DFT results

CsAg₅Te₃ (P4₂/mnm, No. 136); DFT (LDA); a-axis length 14.267 angstrom; cell length c 4.421 angstrom; vs observed: a = 14.67, c = 4.6 Å